Formula	Symmetry	Theory	Remark	Formation energy per atom [eV per atom]
RaAl2H6	#160	HSE06	doubtful: it includes the strain energy of another functional's geometry	-0.06
HfCuGa5	#123	HSE06	-	-0.21
ordered Ba0.5Sr0.5Au2AgZn2	#12	HSE06	-	-0.40
MgVI4	R-3m	PET-OMat-S+D3(BJ) (machine-learned potential)	-	-1.05
ordered Sn0.75Ge0.25Te	#221	MACE-MPA-0 (machine-learned potential)	-	-0.24
AgAlSe2	#166	rMS-RPBEl	-	-0.45
SnPb3S3Se	#47	PET-OMAD-S (machine-learned potential)	-	-0.52
MgPd2Al	#225	r2SCAN+D3(BJ)-ATM	-	-0.84
Li3CuCl4	#121	HSE06	-	-1.64
SrCo2In2	#139	PET-OMat-S (machine-learned potential)	-	0.03
Ga5AlAs2Sb4	P3m1	PBEsol+D3(BJ)	doubtful: it includes the strain energy of another functional's geometry	-0.10
ScTiNbAu	#99	AM05	doubtful: it includes the strain energy of another functional's geometry	-0.25
TiNbTa4	#216	RPA@r2SCAN	-	0.22
Sc4As3Se	#65	r2SCAN	-	-1.72
In4AlN3Sb2	#8	GAM	doubtful: it includes the strain energy of another functional's geometry	0.34
AlB2N2P	#119	vdW-DF2	-	-0.66
ZrTaMoSi6	P2	r2SCAN	-	-0.45
TaRuNiCu	Pmmm	HSE06	-	-0.24
wolframite InNbO4	-	PBEsol	-	-2.35
CrZrAs2	P-3m1	LDA	doubtful: it includes the strain energy of another functional's geometry	-0.59
Hf3Mn2In	Cmmm	LDA	-	-0.11
LaPd2Si	#166	HSE06	-	-0.97
MgScAlO4	#74	PBEsol	-	-3.15
CrWMo2Pt8	I4/mmm	TPSS	doubtful: it includes the strain energy of another functional's geometry	-0.30